Calculated properties

r2SCAN meta-GGA gives orthorhombic Mg2 Sr1 Zn3 (space group Cmcm) a resistivity times mean free path along worst axis of 21.2 ×10⁻¹⁶ Ω m².
r2SCAN+U gives monoclinic V$_2$O$_3$ an elastic constant (C11) of 390 GPa, an elastic constant (C12) of 134 GPa, an elastic constant (C13) of 171 GPa, an elastic constant (C22) of 317 GPa, an elastic constant (C23) of 153 GPa and an elastic constant (C33) of 338 GPa.
r2SCAN meta-GGA predicts that CaCu2S2 (space group I41/amd) has an energy of formation of -1.05 eV/atom.
r2SCAN meta-GGA predicts that hexagonal Co1 Zn3 (space group P6$_3$/mmc) (remark: With all its spins parallel, the crystal lies 67 meV per spin above this order in r2SCAN, which is far more than in the model. So its spins don't follow the model, and none of these values can be relied on) has a mean spins with what they induce (Co) of 1.36 μB.
r2SCAN meta-GGA predicts that PtCuSn2 (space group P-3m1) has a shear modulus of 38.1 GPa, a Young's modulus of 102 GPa, a Poisson ratio of 0.34, a density of 10.6 g/cm³, a hydrostatic bulk modulus of 109 GPa and a universal anisotropy index of 1.0.
r2SCAN meta-GGA gives CaRhPdP2 (space group I-4m2) a plasma frequency of 3.93 eV, a rms Fermi velocity of 4.59 ×10⁵ m/s, a resistivity times mean free path of 17.4 ×10⁻¹⁶ Ω m², a lowest plasma frequency of 2.94 eV, a highest plasma frequency of 5.38 eV and a resistivity times mean free path along best axis of 10.2 ×10⁻¹⁶ Ω m².
r2SCAN meta-GGA gives rhombohedral Ca1 In2 O6 Zr1 (space group R3) a field gradient Vzz (Ca) of 2.40 ×10²¹ V/m², a field gradient's asymmetry (Ca) of 0.00, a quadrupole coupling size (Ca) of 2.37 MHz, a highest NQR line (Ca) of 0.508 MHz, a field gradient Vzz (Zr) of 5.39 ×10²¹ V/m² and a field gradient's asymmetry (Zr) of 0.00.
r2SCAN meta-GGA gives Hf6PtSb2 (space group P-62m) a width of hyperbolic range of 0.00 eV and a mean interband ε2 from 800 to 2500 nm of 29.
r2SCAN+U gives Cu3MnO6 (space group Cmmm) a mean Bader charge (Cu) of 1.35 e, a mean Bader charge (Mn) of 1.87 e and a mean Bader charge (O) of -0.99 e.
r2SCAN shifted to the HSE06 gap gives NaPdGaO4 (space group Imma) a refractive index at 589 nm (along a) of 2.20, a refractive index at 589 nm (along b) of 2.52 and a refractive index at 589 nm (along c) of 2.37.
r2SCAN+U+rVV10 predicts that cubic Cl12 Cs4 In1 Mn3 (space group Im$\bar{3}$m) has a mean Bader basin volume (Cs) of 35.7 Å³, a mean Bader basin volume (Mn) of 11.3 Å³, a mean Bader basin volume (In) of 17.9 Å³ and a mean Bader basin volume (Cl) of 29.6 Å³.
r2SCAN meta-GGA gives tetragonal Cd1 Cs2 F6 Sn1 (space group P4/mmm) a field gradient Vzz (Cs) of 0.32 ×10²¹ V/m², a field gradient's asymmetry (Cs) of 0.00, a quadrupole coupling size (Cs) of 0.026 MHz, a highest NQR line (Cs) of 0.006 MHz, a field gradient Vzz (Cd) of -6.19 ×10²¹ V/m² and a field gradient's asymmetry (Cd) of 0.00.
r2SCAN meta-GGA predicts that NaCoS2 (space group P-3m1) has a quadrupole coupling size (Co) of 16.0 MHz, a highest NQR line (Co) of 3.43 MHz, a field gradient Vzz (S) of -2.59 ×10²¹ V/m², a field gradient's asymmetry (S) of 0.00, a quadrupole coupling size (S) of 4.35 MHz and a highest NQR line (S) of 2.17 MHz.
r2SCAN meta-GGA gives Y2TiSnO7 (space group Imma) a calculated least direct gap with spin-orbit coupling of 3.58 eV.
r2SCAN meta-GGA gives orthorhombic Co1 Ga3 Rh4 (space group Pmmm) a nearest neighbours (Rh–Ga) of 2.53 Å and a nearest neighbours (Co–Rh) of 2.58 Å.
r2SCAN+U+rVV10 gives Rb2MoBr2F4 (space group I4/mmm) a hole mass (in the ab plane) of 7.5 m_e and a hole mass (along c) of 4.4 m_e.
r2SCAN+rVV10 gives monoclinic Br8 Pa1 Sr1 Tl2 (space group P2/m) a net moment of 0.08 μB/atom.
r2SCAN meta-GGA predicts that hexagonal K1 O2 Yb1 (space group P6$_3$/mmc) has a mean Bader basin volume (K) of 18.1 Å³, a mean Bader basin volume (Yb) of 12.5 Å³ and a mean Bader basin volume (O) of 15.4 Å³.
r2SCAN+rVV10 gives monoclinic Mn1 P1 S3 (space group C2/m) a bulk over shear modulus of 1.68, a longitudinal sound speed of 4.43 km/s, a transverse sound speed of 2.55 km/s, a mean sound speed of 2.84 km/s, a Debye temperature of 309 K and a minimum lattice thermal conductivity of 0.71 W/(m K).
r2SCAN meta-GGA gives orthorhombic Gd2 O6 W1 (space group P2$_1$2$_1$2$_1$) a mean electron mass of 9.70 m_e.
r2SCAN shifted to the HSE06 gap gives monoclinic Au1 O2 Ra1 (space group C2/m) a refractive index at 589 nm (at 8° from c) of 2.10, a refractive index at 589 nm (along b) of 2.38 and a refractive index at 589 nm (nearly perpendicular to the bc plane) of 2.54.
r2SCAN+rVV10 predicts that triclinic C$_8$H$_{13}$CdCl$_2$N$_5$O$_4$ (space group P$\bar{1}$) has a mean Bader charge (Cd) of 1.27 e, a mean Bader charge (C) of 0.93 e, a mean Bader charge (O) of -1.21 e, a mean Bader charge (N) of -1.30 e, a mean Bader charge (H) of 0.31 e and a mean Bader charge (Cl) of -0.68 e.
r2SCAN meta-GGA gives orthorhombic Ge1 La1 Mg2 N1 (space group Cmcm) an energy of formation of -0.82 eV/atom.
r2SCAN+rVV10 gives Cs3CeEr3Se8 (space group R-3m) (remark: 4f levels left out) a calculated least direct gap of 1.04 eV.
r2SCAN meta-GGA predicts that orthorhombic Ce3 Tl5 (space group Cmcm) has a nearest neighbours (Tl–Tl) of 3.13 Å and a nearest neighbours (Ce–Tl) of 3.22 Å.
r2SCAN meta-GGA gives tetragonal Au1 Pd1 Y2 (space group P4/mmm) a permittivity at 633 nm (ε1) of -4.5 and a permittivity at 633 nm (ε2) of 4.4.
r2SCAN meta-GGA predicts that tetragonal Nb1 Ru1 V1 (space group P4/nmm) has a mean Bader charge (Nb) of 0.49 e, a mean Bader charge (V) of 0.70 e and a mean Bader charge (Ru) of -1.19 e.
r2SCAN meta-GGA gives tetragonal Ca1 Pd1 Y2 (space group P4/mmm) an energy of formation of -0.37 eV/atom.
r2SCAN meta-GGA gives orthorhombic B6 Ca3 Ir8 (space group Fmmm) a states at Fermi level with spin-orbit coupling of 0.19 per eV per atom and a cohesive energy with spin-orbit coupling of 6.24 eV/atom.
r2SCAN+rVV10 gives monoclinic Br12 Sn5 Tl1 (space group C2/m) an electrons per atom (filled shells, Tl 6s) of 2.0, a band centre from the Fermi level (filled shells, Tl 6s) of -4.06 eV, an electrons per atom (filled shells, Tl 6p) of 0.8, an electrons per atom (filled shells, Sn 5s) of 1.9, a band centre from the Fermi level (filled shells, Sn 5s) of -5.39 eV and an electrons per atom (filled shells, Sn 5p) of 1.5.
r2SCAN+rVV10 predicts that monoclinic C$_{16}$H$_{14}$Cl$_2$CuN$_4$S$_2$ (space group P2$_1$/c) has an effective density of valence states at 300 K of 2.6e+20 per cm³, a distance to the next valence band of its spin of 0.00 eV and a distance to the valence top of the other spin of 0.47 eV.
r2SCAN+rVV10 gives monoclinic As1 Rh1 S4 (space group C2/m) a hole density of states mass of 4.4 m_e, an effective density of valence states at 300 K of 2.3e+20 per cm³ and a distance to the next valence band of 0.17 eV.